Relaxed structures from a DFT study of Ru on Si's site at the 90° Shockley partial in Si (Fd-3m)

They can include metastable forms and reference structures, such as a clean host or a free molecule. Learned potentials proposed many of the starting structures, and made any amorphous part.

The defect in the dipole's cell (RuSi575), relaxed in r2SCAN:
576
Lattice="18.8433 -18.9121 -0.0004 21.0148 18.9121 -0.0003 0 0 15.3992" pbc="T T T"
Si 23.083 -12.991 0.045
Si 18.671 -12.201 0.041
Si 25.255 -12.158 0.035
Si 11.927 -9.853 0.035
Si 14.168 -9.052 0.001
Si 9.705 -5.788 0.049
Si 30.723 5.724 0.046
Si 26.255 9.057 0.001
Si 28.494 9.856 0.035
Si 15.168 12.17 0.036
Si 21.753 12.212 0.042
Si 17.34 13.005 0.045
Si 21.006 -16.152 0.106
Si 16.557 -15.347 0.096
Si 16.455 -12.988 0.05
Si 7.475 -6.656 0.054
Si 9.695 -3.371 0.069
Si 31.776 -2.885 0.133
Si 5.066 -2.748 0.112
Si 35.361 2.759 0.111
Si 8.647 2.897 0.128
Ru 30.724 3.376 0.08
Si 4.34 3.568 0.104
Si 32.948 6.652 0.053
Si 23.968 12.999 0.051
Si 17.24 15.359 0.103
Si 23.869 15.359 0.097
Si 19.418 16.162 0.107
Si 37.945 -0.393 0.198
Si 2.48 0.403 0.199
Si 4.738 -0.392 0.265
Si 35.689 0.404 0.267
Si 31.335 -0.609 0.541
Si 9.09 0.619 0.534
Si 29.062 -0.612 1.421
Si 11.36 0.628 1.422
Si 15.745 -0.395 1.686
Si 22.417 -0.385 1.748
Si 18.008 0.396 1.748
Si 24.68 0.406 1.685
Si 26.37 -5.923 1.839
Si 26.433 -3.584 1.799
Si 13.149 -3.474 1.822
Si 19.901 -3.54 1.822
Si 28.647 -2.895 1.781
Si 15.45 -2.741 1.815
Si 22.138 -2.734 1.811
Si 18.288 2.745 1.811
Si 24.983 2.751 1.811
Si 11.777 2.91 1.782
Si 27.295 3.49 1.815
Si 13.991 3.597 1.798
Si 20.524 3.551 1.822
Si 14.054 5.935 1.839
Si 15.294 -9.838 1.931
Si 21.947 -9.844 1.916
Si 28.52 -9.797 1.862
Si 17.526 -9.054 1.917
Si 24.143 -9.037 1.905
Si 30.738 -6.787 1.857
Si 17.56 -6.691 1.874
Si 24.165 -6.693 1.862
Si 13.085 -5.855 1.879
Si 19.793 -5.9 1.863
Si 20.632 5.911 1.863
Si 27.341 5.865 1.878
Si 16.259 6.704 1.862
Si 22.865 6.701 1.873
Si 9.686 6.799 1.857
Si 16.281 9.048 1.905
Si 22.898 9.065 1.917
Si 11.904 9.809 1.862
Si 25.13 9.848 1.93
Si 18.477 9.856 1.916
Si 17.695 -16.142 2.029
Si 19.892 -15.349 2.023
Si 13.09 -13.016 1.984
Si 19.786 -12.993 1.972
Si 15.318 -12.209 1.97
Si 21.983 -12.198 1.963
Si 10.813 -9.027 1.96
Si 10.827 -6.621 1.961
Si 32.917 -5.982 1.968
Si 6.318 -5.887 1.985
Si 32.858 -3.651 2.043
Si 6.244 -3.514 2.024
Si 34.987 -2.758 2.039
Si 8.465 -2.649 2.031
Si 31.937 2.672 1.991
Si 5.438 2.768 2.039
Si 34.179 3.528 2.015
Si 7.567 3.661 2.041
Si 7.507 5.992 1.966
Si 29.602 6.617 1.952
Si 29.612 9.029 1.957
Si 18.44 12.211 1.963
Si 25.106 12.219 1.97
Si 20.638 13.004 1.973
Si 20.533 15.36 2.023
Si 22.73 16.152 2.03
Si 1.409 -0.399 2.118
Si 39.015 0.41 2.117
Si 34.621 -0.41 2.214
Si 5.805 0.422 2.213
Si 8.085 -0.311 2.393
Si 32.343 0.334 2.395
Si 12.374 -0.304 3.417
Si 28.049 0.319 3.413
Si 25.756 -0.393 3.586
Si 14.669 0.406 3.587
Si 29.65 -3.745 3.731
Si 16.553 -3.538 3.746
Si 23.204 -3.528 3.739
Si 18.814 -2.75 3.743
Si 25.426 -2.737 3.715
Si 12.025 -2.646 3.739
Si 19.084 -0.398 3.679
Si 21.34 0.41 3.679
Si 14.999 2.75 3.715
Si 28.397 2.661 3.74
Si 21.614 2.761 3.741
Si 17.221 3.54 3.739
Si 23.878 3.55 3.744
Si 10.773 3.758 3.733
Si 18.638 -9.841 3.847
Si 25.226 -9.824 3.834
Si 20.853 -9.048 3.836
Si 27.423 -9.048 3.789
Si 14.198 -6.667 3.808
Si 20.885 -6.689 3.793
Si 27.426 -6.728 3.768
Si 29.645 -6.05 3.77
Si 16.453 -5.901 3.793
Si 23.1 -5.885 3.782
Si 17.325 5.897 3.782
Si 23.973 5.912 3.793
Si 10.78 6.063 3.77
Si 12.999 6.74 3.769
Si 19.539 6.701 3.793
Si 26.228 6.677 3.807
Si 13.002 9.06 3.789
Si 19.571 9.06 3.836
Si 15.199 9.835 3.836
Si 21.786 9.852 3.847
Si 16.553 -15.347 3.943
Si 16.455 -12.988 3.9
Si 23.083 -12.991 3.895
Si 18.671 -12.202 3.891
Si 25.255 -12.158 3.885
Si 11.93 -9.849 3.884
Si 14.168 -9.048 3.851
Si 7.475 -6.658 3.903
Si 9.705 -5.788 3.898
Si 9.695 -3.371 3.919
Si 30.719 3.391 3.906
Si 30.715 5.799 3.897
Si 32.947 6.664 3.902
Si 26.256 9.057 3.851
Si 28.495 9.854 3.883
Si 15.169 12.169 3.887
Si 21.753 12.212 3.892
Si 17.341 13.003 3.896
Si 23.968 12.999 3.901
Si 23.869 15.359 3.947
Si 21.006 -16.152 3.956
Si 31.776 -2.886 3.979
Si 5.066 -2.748 3.962
Si 37.945 -0.392 4.048
Si 2.48 0.403 4.049
Si 35.354 2.756 3.961
Si 8.647 2.897 3.978
Si 4.34 3.568 3.954
Si 17.241 15.356 3.954
Si 19.418 16.162 3.957
Si 4.738 -0.392 4.114
Si 35.686 0.403 4.117
Si 31.333 -0.607 4.382
Si 9.09 0.619 4.384
Si 29.062 -0.616 5.27
Si 11.36 0.628 5.272
Si 15.745 -0.395 5.536
Si 24.679 0.407 5.535
Si 26.433 -3.584 5.648
Si 28.648 -2.898 5.631
Si 22.417 -0.384 5.598
Si 18.008 0.396 5.598
Si 11.777 2.91 5.631
Si 13.992 3.597 5.648
Si 28.52 -9.797 5.711
Si 30.738 -6.786 5.707
Si 17.56 -6.691 5.723
Si 24.165 -6.692 5.712
Si 13.085 -5.853 5.729
Si 19.793 -5.899 5.713
Si 26.371 -5.923 5.689
Si 13.149 -3.473 5.672
Si 19.902 -3.54 5.672
Si 15.45 -2.74 5.665
Si 22.138 -2.734 5.66
Si 18.288 2.745 5.659
Si 24.975 2.752 5.666
Si 27.275 3.485 5.672
Si 20.525 3.552 5.671
Si 14.054 5.935 5.689
Si 20.632 5.911 5.713
Si 27.339 5.865 5.728
Si 16.259 6.704 5.712
Si 22.865 6.701 5.722
Si 9.686 6.799 5.707
Si 11.904 9.81 5.712
Si 13.09 -13.014 5.833
Si 19.786 -12.993 5.822
Si 15.317 -12.208 5.819
Si 21.983 -12.198 5.813
Si 15.294 -9.837 5.78
Si 21.947 -9.843 5.766
Si 17.526 -9.054 5.767
Si 10.814 -9.024 5.81
Si 24.143 -9.037 5.754
Si 10.827 -6.62 5.811
Si 32.916 -5.98 5.817
Si 6.318 -5.887 5.833
Si 7.508 5.992 5.816
Si 29.596 6.631 5.81
Si 16.281 9.048 5.756
Si 29.609 9.035 5.811
Si 22.898 9.065 5.767
Si 25.13 9.848 5.78
Si 18.477 9.855 5.766
Si 18.44 12.209 5.814
Si 25.106 12.219 5.82
Si 20.638 13.004 5.823
Si 17.691 -16.142 5.879
Si 19.889 -15.349 5.871
Si 32.856 -3.648 5.893
Si 6.244 -3.514 5.873
Si 34.985 -2.757 5.889
Si 8.465 -2.649 5.881
Si 31.96 2.661 5.878
Si 5.438 2.768 5.889
Si 34.178 3.526 5.871
Si 7.567 3.66 5.891
Si 20.533 15.36 5.874
Si 22.73 16.153 5.88
Si 1.409 -0.399 5.967
Si 39.014 0.411 5.968
Si 34.618 -0.411 6.064
Si 5.804 0.421 6.063
Si 8.085 -0.311 6.243
Si 32.337 0.326 6.242
Si 12.375 -0.304 7.267
Si 28.05 0.316 7.266
Si 25.755 -0.394 7.436
Si 14.669 0.406 7.436
Si 19.084 -0.398 7.529
Si 21.339 0.41 7.528
Si 27.422 -9.048 7.638
Si 20.885 -6.689 7.643
Si 27.426 -6.728 7.618
Si 29.645 -6.05 7.62
Si 16.453 -5.901 7.643
Si 23.1 -5.885 7.632
Si 29.651 -3.744 7.582
Si 16.553 -3.538 7.596
Si 23.204 -3.528 7.589
Si 18.814 -2.75 7.593
Si 25.426 -2.737 7.565
Si 12.025 -2.645 7.589
Si 14.999 2.75 7.565
Si 28.398 2.658 7.59
Si 21.61 2.761 7.593
Si 17.222 3.54 7.589
Si 23.87 3.55 7.595
Si 10.774 3.758 7.582
Si 17.325 5.897 7.632
Si 23.971 5.913 7.643
Si 10.78 6.063 7.62
Si 12.999 6.741 7.619
Si 19.539 6.701 7.643
Si 13.002 9.061 7.639
Si 23.083 -12.991 7.744
Si 18.671 -12.201 7.741
Si 25.255 -12.158 7.735
Si 11.93 -9.848 7.734
Si 18.639 -9.841 7.697
Si 25.226 -9.824 7.684
Si 14.169 -9.047 7.701
Si 20.853 -9.048 7.686
Si 14.198 -6.666 7.658
Si 9.706 -5.787 7.748
Si 30.717 5.799 7.747
Si 26.226 6.678 7.658
Si 19.571 9.059 7.686
Si 26.255 9.059 7.701
Si 15.198 9.837 7.685
Si 21.786 9.852 7.697
Si 28.493 9.861 7.733
Si 15.168 12.171 7.737
Si 21.753 12.212 7.742
Si 17.341 13.003 7.745
Si 21.004 -16.152 7.805
Si 16.552 -15.348 7.796
Si 16.455 -12.988 7.75
Si 7.474 -6.653 7.753
Si 9.696 -3.371 7.769
Si 31.776 -2.883 7.831
Si 5.066 -2.749 7.812
Si 35.356 2.758 7.811
Si 8.648 2.897 7.828
Si 30.726 3.385 7.771
Si 4.338 3.568 7.803
Si 32.949 6.666 7.753
Si 23.968 12.999 7.751
Si 17.24 15.356 7.804
Si 23.869 15.359 7.797
Si 19.417 16.163 7.806
Si 37.942 -0.392 7.898
Si 2.479 0.403 7.899
Si 4.737 -0.393 7.964
Si 35.684 0.403 7.966
Si 31.334 -0.604 8.235
Si 9.09 0.619 8.234
Si 29.063 -0.616 9.122
Si 11.361 0.628 9.122
Si 15.745 -0.395 9.386
Si 22.416 -0.385 9.447
Si 18.008 0.396 9.447
Si 24.678 0.406 9.385
Si 26.371 -5.922 9.539
Si 26.433 -3.584 9.498
Si 13.149 -3.473 9.522
Si 19.901 -3.54 9.522
Si 28.648 -2.897 9.481
Si 15.45 -2.74 9.515
Si 22.138 -2.734 9.51
Si 18.287 2.745 9.511
Si 24.973 2.752 9.514
Si 11.777 2.91 9.481
Si 27.273 3.485 9.521
Si 13.992 3.596 9.498
Si 20.523 3.552 9.522
Si 14.054 5.935 9.539
Si 15.294 -9.837 9.63
Si 21.947 -9.843 9.616
Si 28.52 -9.796 9.561
Si 17.526 -9.053 9.617
Si 24.143 -9.036 9.604
Si 30.738 -6.785 9.558
Si 17.56 -6.69 9.573
Si 24.165 -6.692 9.561
Si 13.085 -5.853 9.578
Si 19.793 -5.899 9.563
Si 20.631 5.911 9.563
Si 27.338 5.865 9.579
Si 16.259 6.704 9.562
Si 22.864 6.702 9.573
Si 9.686 6.799 9.557
Si 16.281 9.049 9.605
Si 22.898 9.065 9.617
Si 11.904 9.811 9.562
Si 25.13 9.848 9.63
Si 18.477 9.856 9.616
Si 17.692 -16.142 9.729
Si 19.89 -15.349 9.723
Si 13.091 -13.014 9.684
Si 19.786 -12.993 9.672
Si 15.318 -12.208 9.669
Si 21.984 -12.198 9.663
Si 10.814 -9.024 9.66
Si 10.827 -6.62 9.661
Si 32.916 -5.978 9.667
Si 6.318 -5.887 9.685
Si 32.855 -3.645 9.745
Si 6.244 -3.514 9.724
Si 34.985 -2.756 9.739
Si 8.465 -2.649 9.731
Si 31.959 2.662 9.742
Si 5.437 2.769 9.738
Si 34.178 3.526 9.723
Si 7.566 3.661 9.74
Si 7.508 5.993 9.666
Si 29.595 6.634 9.658
Si 29.609 9.037 9.659
Si 18.44 12.21 9.664
Si 25.106 12.219 9.67
Si 20.638 13.004 9.673
Si 20.532 15.36 9.723
Si 22.729 16.153 9.73
Si 1.408 -0.399 9.818
Si 39.013 0.411 9.817
Si 34.617 -0.409 9.915
Si 5.804 0.422 9.913
Si 8.085 -0.311 10.093
Si 32.337 0.325 10.098
Si 12.374 -0.304 11.117
Si 28.05 0.316 11.117
Si 25.755 -0.394 11.285
Si 14.669 0.406 11.287
Si 29.654 -3.74 11.433
Si 16.553 -3.538 11.446
Si 23.204 -3.528 11.439
Si 18.814 -2.75 11.443
Si 25.426 -2.738 11.415
Si 12.025 -2.646 11.439
Si 19.084 -0.399 11.379
Si 21.34 0.41 11.378
Si 14.999 2.75 11.415
Si 28.396 2.659 11.439
Si 21.611 2.761 11.443
Si 17.221 3.54 11.439
Si 23.873 3.55 11.445
Si 10.773 3.758 11.432
Si 18.638 -9.841 11.547
Si 25.227 -9.823 11.534
Si 20.853 -9.048 11.535
Si 27.424 -9.047 11.488
Si 14.198 -6.666 11.508
Si 20.885 -6.689 11.493
Si 27.427 -6.726 11.468
Si 29.647 -6.046 11.471
Si 16.453 -5.901 11.493
Si 23.1 -5.885 11.481
Si 17.324 5.897 11.482
Si 23.972 5.912 11.493
Si 10.78 6.063 11.47
Si 12.999 6.741 11.468
Si 19.539 6.701 11.493
Si 26.226 6.677 11.508
Si 13.002 9.061 11.489
Si 19.571 9.06 11.536
Si 15.198 9.836 11.534
Si 21.786 9.852 11.547
Si 16.554 -15.347 11.648
Si 16.456 -12.988 11.599
Si 23.083 -12.991 11.594
Si 18.672 -12.201 11.591
Si 25.256 -12.157 11.585
Si 11.93 -9.848 11.584
Si 14.169 -9.047 11.55
Si 7.475 -6.657 11.605
Si 9.705 -5.789 11.599
Si 9.695 -3.372 11.619
Si 30.715 3.401 11.629
Si 30.716 5.806 11.593
Si 32.949 6.666 11.603
Si 26.255 9.058 11.551
Si 28.495 9.854 11.586
Si 15.168 12.17 11.586
Si 21.753 12.212 11.592
Si 17.34 13.005 11.596
Si 23.968 12.999 11.601
Si 23.869 15.359 11.646
Si 21.007 -16.151 11.655
Si 31.779 -2.876 11.683
Si 5.066 -2.748 11.662
Si 37.942 -0.392 11.749
Si 2.48 0.403 11.748
Si 35.356 2.758 11.659
Si 8.647 2.897 11.677
Si 4.34 3.569 11.653
Si 17.239 15.359 11.656
Si 19.416 16.163 11.657
Si 4.738 -0.392 11.814
Si 35.684 0.404 11.816
Si 31.335 -0.595 12.094
Si 9.09 0.619 12.083
Si 29.061 -0.614 12.975
Si 11.36 0.628 12.971
Si 15.745 -0.396 13.236
Si 24.678 0.405 13.236
Si 26.433 -3.585 13.348
Si 28.647 -2.898 13.332
Si 22.415 -0.386 13.297
Si 18.008 0.396 13.297
Si 11.776 2.91 13.331
Si 13.991 3.596 13.348
Si 28.52 -9.797 13.411
Si 30.738 -6.785 13.408
Si 17.56 -6.691 13.423
Si 24.165 -6.693 13.411
Si 13.084 -5.855 13.428
Si 19.793 -5.9 13.413
Si 26.37 -5.923 13.388
Si 13.149 -3.474 13.372
Si 19.901 -3.54 13.372
Si 15.45 -2.741 13.365
Si 22.137 -2.735 13.36
Si 18.288 2.745 13.361
Si 24.973 2.749 13.366
Si 27.279 3.483 13.372
Si 20.524 3.551 13.372
Si 14.053 5.935 13.389
Si 20.631 5.911 13.413
Si 27.34 5.862 13.428
Si 16.259 6.704 13.412
Si 22.864 6.702 13.423
Si 9.686 6.799 13.407
Si 11.904 9.81 13.412
Si 13.093 -13.015 13.534
Si 19.786 -12.993 13.522
Si 15.32 -12.208 13.518
Si 21.984 -12.198 13.513
Si 15.295 -9.837 13.479
Si 21.947 -9.843 13.465
Si 17.527 -9.054 13.467
Si 10.813 -9.028 13.511
Si 24.143 -9.037 13.454
Si 10.826 -6.622 13.512
Si 32.917 -5.979 13.516
Si 6.318 -5.887 13.534
Si 7.508 5.992 13.516
Si 29.599 6.616 13.514
Si 16.281 9.048 13.454
Si 29.61 9.029 13.515
Si 22.898 9.065 13.467
Si 25.13 9.848 13.48
Si 18.477 9.856 13.466
Si 18.44 12.21 13.513
Si 25.105 12.219 13.52
Si 20.638 13.004 13.523
Si 17.695 -16.142 13.578
Si 19.892 -15.348 13.572
Si 32.856 -3.647 13.594
Si 6.244 -3.514 13.573
Si 34.982 -2.75 13.59
Si 8.465 -2.649 13.58
Si 31.929 2.7 13.631
Si 5.438 2.769 13.589
Si 34.181 3.526 13.577
Si 7.567 3.661 13.59
Si 20.533 15.36 13.573
Si 22.73 16.153 13.579
Si 1.409 -0.399 13.667
Si 39.016 0.411 13.666
Si 34.611 -0.399 13.767
Si 5.805 0.422 13.763
Si 8.085 -0.311 13.943
Si 32.326 0.345 13.961
Si 12.374 -0.304 14.966
Si 28.046 0.319 14.964
Si 25.753 -0.397 15.135
Si 14.669 0.406 15.136
Si 19.084 -0.399 15.229
Si 21.341 0.409 15.229
Si 27.422 -9.048 15.338
Si 20.885 -6.69 15.343
Si 27.425 -6.728 15.318
Si 29.644 -6.05 15.32
Si 16.452 -5.903 15.343
Si 23.099 -5.886 15.331
Si 29.65 -3.745 15.283
Si 16.552 -3.539 15.296
Si 23.203 -3.53 15.289
Si 18.814 -2.751 15.293
Si 25.425 -2.74 15.265
Si 12.025 -2.646 15.289
Si 14.999 2.75 15.265
Si 28.447 2.667 15.281
Si 21.612 2.761 15.293
Si 17.221 3.54 15.289
Si 23.876 3.55 15.296
Si 10.773 3.758 15.282
Si 17.325 5.897 15.331
Si 23.973 5.913 15.342
Si 10.78 6.063 15.32
Si 12.999 6.741 15.318
Si 19.539 6.701 15.343
Si 13.002 9.061 15.338
Si 18.638 -9.841 15.397
Si 25.226 -9.824 15.384
Si 20.853 -9.048 15.385
Si 14.197 -6.669 15.358
Si 26.228 6.677 15.357
Si 19.571 9.06 15.386
Si 15.198 9.836 15.384
Si 21.786 9.852 15.397
